Simulation summary

Calculations on MoCoNi2Si5 (No. 119) with r2SCAN yield a unit-cell edge length a of 3.762 angstrom and a lattice parameter c of 16.91 angstrom.